Ag2Ni [P-3m1] was studied in PBEsol (remark: doubtful: two programs disagree under PBEsol), where its reflectance at 589 nm equals 62.25 % and its extinction coefficient at 589 nm equals 3.692.
Within r2SCAN, Hf4ZrRh [P4/mmm] is found to have a reflectance at 589 nm of 50.01 %, a refractive index at 589 nm of 3.052, an extinction coefficient at 589 nm of 2.829, a refractive index at 193 nm of 1.482 and an extinction coefficient at 193 nm of 2.166.